Calculated properties

Calculations on a free-standing 2.98 nm thick (100) film of ZrN (space group Fm-3m) (13 atomic layers, 300 K, current along [001]) with PBEsol on rescaled r²SCAN geometries (remark: not checked against measurements) yield a conductance per unit width in the ballistic limit (Fermi energy shifted by -0.2 eV) of 35.3 G₀/nm, a conductance per unit width in the ballistic limit (Fermi energy shifted by -0.1 eV) of 36.3 G₀/nm, a conductance per unit width in the ballistic limit (Fermi energy shifted by +0.1 eV) of 37.3 G₀/nm and a conductance per unit width in the ballistic limit (Fermi energy shifted by +0.2 eV) of 38.5 G₀/nm.
With PBEsol on rescaled r²SCAN geometries, we obtain for a free-standing 0.74 nm thick (100) film of Ni2Si (space group Pnma) (18 atomic layers, both faces Ni-terminated and cut 0.63 Å above the next Ni layer, 300 K, current along [001]) (remark: not checked against measurements) a ballistic Landauer conductance per width of 5.29 G₀/nm, a ballistic conductance per unit cross-sectional area of 0.555 ×10¹⁵ S/m², a Sharvin conductance per unit area relative to the bulk value of 0.906 and a conductivity relative to bulk at the same constant relaxation time of 0.599.
Calculations on a self-supporting film (orientation (001), thickness 1.14 nm) of tantalum phosphide (space group I41md, #109) (8 atomic layers, unlike faces with the top one Ta-terminated, with 9 N atoms/nm² adsorbed in an ordered layer on the top face, 300 K, current along the less conductive in-plane <100> axis) with PBEsol on rescaled r²SCAN geometries (remark: not checked against measurements) yield a ballistic Landauer conductance per width of 5.09 G₀/nm, a ballistic conductance per unit cross-sectional area of 0.348 ×10¹⁵ S/m², a Sharvin conductance per unit area relative to the bulk value of 6.84 and a conductivity relative to bulk at the same constant relaxation time of 4.84.
Calculations on a self-supporting film (orientation (10-10), thickness 1.17 nm) of ruthenium (space group P63/mmc, #194) (10 atomic layers, both faces Ru-terminated and cut 0.78 Å above the next layer, with 8.7 F atoms/nm² adsorbed in an ordered layer on the top face, 300 K, current along [1-210]) with r²SCAN (remark: not checked against measurements; magnetic here, unlike the bulk, perhaps spuriously; functionals differ widely on its moments) yield a conductance per unit width in the ballistic limit (Fermi energy shifted by -0.2 eV) of 19.2 G₀/nm, a conductance per unit width in the ballistic limit (Fermi energy shifted by -0.1 eV) of 18.6 G₀/nm, a conductance per unit width in the ballistic limit (Fermi energy shifted by +0.1 eV) of 19.7 G₀/nm and a conductance per unit width in the ballistic limit (Fermi energy shifted by +0.2 eV) of 20.0 G₀/nm.
With PBEsol on rescaled r²SCAN geometries, we obtain for a free-standing 1.17 nm thick (110) film of Nb (space group Im-3m) (5 atomic layers, with 6.4 N atoms/nm² adsorbed in an ordered layer on the top face, 300 K, current along [1-1-1]) (remark: not checked against measurements; functionals differ widely on its moments) a ballistic Landauer conductance per width of 15.8 G₀/nm, a ballistic conductance per unit cross-sectional area of 1.06 ×10¹⁵ S/m², a Sharvin conductance per unit area relative to the bulk value of 0.551, a conductivity relative to bulk at the same constant relaxation time of 0.354 and a ballistic conductance relative to the clean film along the same crystal direction of 0.762.
Calculations on a self-supporting film (orientation (010), thickness 0.62 nm) of titanium disilicide (space group Fddd, #70) (with a the shortest axis and c the longest, 9 atomic layers, both faces Si-terminated and cut 0.72 Å above the next Ti layer, with 4.9 F atoms/nm² adsorbed in an ordered layer on the top face, 300 K, current along [100]) with PBEsol on rescaled r²SCAN geometries (remark: not checked against measurements) yield a ballistic Landauer conductance per width of 2.23 G₀/nm, a ballistic conductance per unit cross-sectional area of 0.281 ×10¹⁵ S/m², a Sharvin conductance per unit area relative to the bulk value of 0.417, a conductivity relative to bulk at the same constant relaxation time of 0.179 and a ballistic conductance relative to the clean film along the same crystal direction of 0.558.
With r²SCAN, we obtain for a self-supporting film (orientation (100), thickness 0.67 nm) of niobium phosphide (space group I41md, #109) (4 atomic layers, with 2.6 O atoms/nm² adsorbed in an ordered layer on the top face, 300 K, current along [001]) (remark: not checked against measurements; magnetic here, unlike the bulk, perhaps spuriously; functionals differ widely on its moments) a conductance per unit width in the ballistic limit (Fermi energy shifted by -0.2 eV) of 1.36 G₀/nm, a conductance per unit width in the ballistic limit (Fermi energy shifted by -0.1 eV) of 1.83 G₀/nm, a conductance per unit width in the ballistic limit (Fermi energy shifted by +0.1 eV) of 1.98 G₀/nm and a conductance per unit width in the ballistic limit (Fermi energy shifted by +0.2 eV) of 1.67 G₀/nm.
With PBEsol on rescaled r²SCAN geometries, we obtain for a self-supporting film (orientation (110), thickness 0.65 nm) of Ru2Al3 (space group I4/mmm, #139) (3 atomic layers, 300 K, current along [1-10]) (remark: not checked against measurements) a ballistic Landauer conductance per width of 5.68 G₀/nm, a ballistic conductance per unit cross-sectional area of 0.676 ×10¹⁵ S/m², a Sharvin conductance per unit area relative to the bulk value of 1.30 and a conductivity relative to bulk at the same constant relaxation time of 0.888.
Calculations on a self-supporting film (orientation (100), thickness 0.49 nm) of platinum dialuminide (space group Fm-3m, #225) (3 atomic layers, both faces Al-terminated, 300 K, current along [001]) with PBEsol + non-self-consistent spin-orbit coupling on rescaled r²SCAN geometries (remark: not checked against measurements) yield a ballistic Landauer conductance per width of 4.73 G₀/nm, a ballistic conductance per unit cross-sectional area of 0.746 ×10¹⁵ S/m², a Sharvin conductance per unit area relative to the bulk value of 0.858 and a conductivity relative to bulk at the same constant relaxation time of 0.784.
Calculations on a free-standing 2.45 nm thick (0001) film of Ta2N (space group P-3m1) (15 atomic layers, both faces Ta-terminated and cut 1.26 Å above the next N layer, 300 K, current along [1-100]) with PBEsol on rescaled r²SCAN geometries (remark: not checked against measurements) yield a ballistic Landauer conductance per width of 17.3 G₀/nm, a ballistic conductance per unit cross-sectional area of 0.550 ×10¹⁵ S/m², a Sharvin conductance per unit area relative to the bulk value of 0.789 and a conductivity relative to bulk at the same constant relaxation time of 0.653.
Calculations on a self-supporting film (orientation (110), thickness 3.95 nm) of osmium monosilicide (space group Pm-3m, #221) (19 atomic layers, 300 K, current along [1-10]) with r²SCAN (remark: not checked against measurements) yield a ballistic Landauer conductance per width of 17.9 G₀/nm, a ballistic conductance per unit cross-sectional area of 0.352 ×10¹⁵ S/m², a Sharvin conductance per unit area relative to the bulk value of 0.770 and a conductivity relative to bulk at the same constant relaxation time of 0.528.
With RPBE on rescaled r²SCAN geometries, we obtain for a free-standing 1.94 nm thick (10-10) film of Al3Ir (space group P63/mmc) (16 atomic layers, both faces Al-terminated, 300 K, current along [0001]) (remark: not checked against measurements; partly reconstructed from the ideal cut) a conductance per unit width in the ballistic limit (Fermi energy shifted by -0.2 eV) of 5.41 G₀/nm, a conductance per unit width in the ballistic limit (Fermi energy shifted by -0.1 eV) of 5.21 G₀/nm, a conductance per unit width in the ballistic limit (Fermi energy shifted by +0.1 eV) of 4.57 G₀/nm and a conductance per unit width in the ballistic limit (Fermi energy shifted by +0.2 eV) of 4.48 G₀/nm.
With PBEsol on rescaled r²SCAN geometries, we obtain for a self-supporting film (orientation (101), thickness 0.75 nm) of copper dialuminide (space group I4/mcm, #140) (12 atomic layers, both faces Al-terminated and cut 0.34 Å above the next Cu layer, with 4.3 Cl atoms/nm² adsorbed in an ordered layer on the top face, 300 K, current along [010]) (remark: not checked against measurements) a ballistic Landauer conductance per width of 6.47 G₀/nm, a ballistic conductance per unit cross-sectional area of 0.668 ×10¹⁵ S/m², a Sharvin conductance per unit area relative to the bulk value of 0.699, a conductivity relative to bulk at the same constant relaxation time of 0.364 and a ballistic conductance relative to the clean film along the same crystal direction of 0.970.
Calculations on a free-standing 0.79 nm thick (0001) film of Co (space group P63/mmc) (4 atomic layers, with 9.6 N atoms/nm² adsorbed in an ordered layer on the top face, 300 K, current along [11-20]) with RPBE on rescaled PBEsol geometries (remark: not checked against measurements; a lower magnetic state may have been missed) yield a conductance per unit width in the ballistic limit (Fermi energy shifted by -0.2 eV) of 9.91 G₀/nm, a conductance per unit width in the ballistic limit (Fermi energy shifted by -0.1 eV) of 9.91 G₀/nm, a conductance per unit width in the ballistic limit (Fermi energy shifted by +0.1 eV) of 10.0 G₀/nm and a conductance per unit width in the ballistic limit (Fermi energy shifted by +0.2 eV) of 9.31 G₀/nm.
Calculations on a self-supporting film (orientation (10-10), thickness 0.42 nm) of Ni2Al3 (space group P-3m1, #164) (4 atomic layers, both faces Al-terminated, 300 K, current along [1-210]) with RPBE on rescaled r²SCAN geometries (remark: not checked against measurements; very sensitive to the Fermi level) yield a conductance per unit width in the ballistic limit (Fermi energy shifted by -0.2 eV) of 1.99 G₀/nm, a conductance per unit width in the ballistic limit (Fermi energy shifted by -0.1 eV) of 1.03 G₀/nm, a conductance per unit width in the ballistic limit (Fermi energy shifted by +0.1 eV) of 4.59 G₀/nm and a conductance per unit width in the ballistic limit (Fermi energy shifted by +0.2 eV) of 4.83 G₀/nm.
Calculations on a self-supporting film (orientation (110), thickness 1.14 nm) of tungsten disilicide (space group I4/mmm, #139) (5 atomic layers, with 5.6 F atoms/nm² adsorbed in an ordered layer on the top face, 300 K, current along [1-1-1]) with PBEsol on rescaled r²SCAN geometries (remark: not checked against measurements; functionals differ widely on its moments) yield a conductance per unit width in the ballistic limit (Fermi energy shifted by -0.2 eV) of 5.80 G₀/nm, a conductance per unit width in the ballistic limit (Fermi energy shifted by -0.1 eV) of 6.94 G₀/nm, a conductance per unit width in the ballistic limit (Fermi energy shifted by +0.1 eV) of 6.03 G₀/nm and a conductance per unit width in the ballistic limit (Fermi energy shifted by +0.2 eV) of 5.45 G₀/nm.